Calculated properties

We ran r2SCAN with HSE06 band edges on SrGe on InP(001) (remark: this method failed its lab check) and found that its φ_Bn is 0.03 eV and its φ_Bp is 1.30 eV.

We ran r2SCAN with HSE06 band edges on Ta2Ni on Ge(111) (remark: this method failed its lab check) and found that its φ_Bn is 0.59 eV and its φ_Bp is 0.07 eV.

When monoclinic Ga2O3(100) deposited on ZnFe2O4(100) is calculated with r2SCAN+rVV10, the ideal work of separation is 1.26 J/m^2, the minimum interfacial distance is 1.87 angstrom and the interface dipole (ID) is -0.20 eV.

We ran r2SCAN+rVV10 with HSE06 band edges on Si3Ge(210) [diamond structure (310)] covered by KSmS2(10-14) (remark: 4f levels left out) and found that its barrier height for holes going from KSmS2 to Si3Ge is -1.58 eV and its barrier height for electrons going from Si3Ge to KSmS2 is 0.68 eV.

When a Fe(110) coating on TaN-terminated ε-Fe2N-type Ta2N(−12−11) is calculated with r2SCAN+rVV10, the interface spacing is 2.07 angstrom.

We ran r2SCAN+rVV10 on TaC(100) deposited on Nb2AlC(0001) and found that its ideal work of separation is 4.07 J/m^2, its minimum interfacial distance is 2.26 angstrom and its Φ(TaC) − Φ(Nb2AlC) is -1.15 eV.

We ran r2SCAN+rVV10 with HSE06 band edges on monolayer W0.75Mo0.25Te2 stacked on monolayer PtTeS (remark: unreliable, as it has next to no gap; this method failed a lab check: barrier for holes) and found that its barrier height for holes going from PtTeS to W0.75Mo0.25Te2 is -1.130 eV.

We ran r2SCAN+rVV10 on LaOS(110) deposited on CuSbS2(001) and found that its ideal work of separation is 0.88 J/m^2, its minimum interfacial distance is 2.71 angstrom and its interface dipole (ID) is -1.19 eV.

When Hf2Si(211) deposited on Ba2NF(10-14) is calculated with r2SCAN+rVV10, the minimum interfacial distance is 2.04 angstrom and the interface dipole (ID) is 3.21 eV.

When LaSi on Si(001), with segregated Sr is calculated with DFT (r2SCAN), the interfacial energy is 0.43 J/m^2.

When AlGaAs2(112) [zincblende (110)] covered by CuGaSe2(110), coincidence cell 2 is calculated with r2SCAN+rVV10 with HSE06 band edges (remark: not checked against measurements), the barrier height for holes going from CuGaSe2 to AlGaAs2 is -0.08 eV and the barrier height for electrons going from AlGaAs2 to CuGaSe2 is -0.46 eV.

When Ti(0001) on YAlO3(001) (orthorhombic perovskite structure) is calculated with r2SCAN+rVV10 (remark: this method failed its lab check), the ideal work of separation is 2.66 J/m^2, the work of adhesion (limited to the metal's work of cohesion) is 2.66 J/m^2 and the Young contact angle θ_Y is 84 deg.